Simulation summary

We ran r2SCAN+rVV10 on strontium lanthanum gallium sulfide (SrLaGaS4) [P2_1/m] (remark: elastically unstable) and found that its D_calc is 4.14 g/cm3.

When BaSi2O2N2 [Pbcn] is calculated with r2SCAN, the D_calc is 4.53 g/cm3.

We ran r2SCAN on the Ce-Pd-In compound CePdIn [P-62m] and found that its D_calc is 8.54 g/cm3. Experiment gives CePdIn (P-62m) a density of 8.605 g/cm³ (Fe2P type).

When Na2VO(P2O7) [P4bm] is calculated with r2SCAN+U, the D_calc is 2.87 g/cm3.

When vanadium chromium silicide (VCrSi4) [P2] is calculated with r2SCAN, the D_calc is 4.93 g/cm3.

When magnesium iridium copper boride (Mg2Ir5CuB2) [P4/mbm] is calculated with r2SCAN (remark: elastically unstable), the D_calc is 14.3 g/cm3.

When the Ba-Ag-In compound Ba8Ag2In [C2/m] is calculated with r2SCAN (remark: elastically unstable), the D_calc is 4.63 g/cm3.

When magnesium gold oxide (MgAu2O4) [I4_1/a] is calculated with r2SCAN, the D_calc is 9.66 g/cm3.